Calculated properties

formula; system; theory; remark; result
CH₃F on clean α-Al₂O₃(0001); molecular adsorption, coverage 0.73 nm⁻²; r²SCAN+rVV10; -; "shortest bond from adsorbate F to surface Al 1.89 Å; largest change in C-F bond length on adsorption 0.075 Å; largest change in C-H bond length on adsorption -0.006 Å"
atomic F adsorbed on the clean RuAl(110) surface; θ = 1.00 nm⁻²; vdW-DF2; -; shortest bond from adsorbate F to surface Al 1.76 Å
CH3F adsorbed on Al/Ir-terminated IrAl(110); -; rev-vdW-DF2; -; "shortest bond from adsorbate F to surface Al 2.20 Å; longest C-H bond length within the adsorbate 1.10 Å; C-F bond length within the adsorbate 1.44 Å"
F2 adsorbed on AlN(0001), with NH2 on three in four of the top Al atoms and NH3 on the rest; coverage 1.00 per nm², reacted: split into HF (with H from the surface, unbound) and F (on Al), 1 F-F bond opened; r²SCAN+rVV10; the slab has an unscreened polarization field; "shortest bond from adsorbate F to surface Al 1.73 Å; shortest bond from adsorbate F to surface H 0.95 Å; shortest hydrogen bond (N-H···F, from the surface's H to the acceptor) 1.96 Å"